DFT results

With r2SCAN+rVV10, we obtain for non-crystalline Ti$_{21.4}$Nb$_{8}$Si$_{2.6}$O$_{68}$ (remark: a learned potential made the glass) an electronic dielectric constant of 5.09 and a static dielectric constant of 25.3.
Calculations on amorphous Si94Y6 oxynitride with 48% N with r2SCAN+rVV10 (remark: a learned potential made the glass) yield an electronic dielectric constant of 3.19 and a static dielectric constant of 6.67.
Calculations on an amorphous solid of 20.0% Li2O, 80.0% GeO2 by moles with r2SCAN+rVV10 (remark: a learned potential made the glass) yield an electronic dielectric constant of 2.93 and a static dielectric constant of 8.66.
With r2SCAN+rVV10, we obtain for amorphous Al94Zr6 oxynitride with 12% N (remark: a learned potential made the glass) an electronic dielectric constant of 3.14 and a static dielectric constant of 9.47.